compound; symmetry; case; functional; remark; result
Mg2TeSe; P3m1; Mn_{Mg}, site 1b at 1/3 2/3 0.46, in the growth that favours it most; r2SCAN+rVV10 with HSE06 band edges; -; "formation energy with Fermi level at valence band top (charge +2) 0.56 eV; formation energy with Fermi level at valence band top (charge +1) -0.11 eV; formation energy with Fermi level at valence band top (charge 0) 0.10 eV"
Sr2Bi2O7; Imma; W_{Bi}, site 4d at 0.25 0.25 0.75, in equilibrium with the phases into which the crystal would decompose; r2SCAN with HSE06 band edges; further charges may be stable; "formation energy with Fermi level at valence band top (charge +1) -1.28 eV; formation energy with Fermi level at valence band top (charge 0) 0.38 eV"